Computed values

1. Ag2V2F15 (P-1): r2SCAN+U cell volume per atom 15.6 Å^3/atom
2. cubic double perovskite Sr₂CrReO₆: DFT (r2SCAN) cell volume per atom 11.9 Å^3/atom
3. ScIrF₆ (#225): DFT (r2SCAN) cell volume per atom 16.0 Å^3/atom
4. glaserite-type NaBaPO₄: hybrid DFT (HSE06) cell volume per atom 14.8 Å^3/atom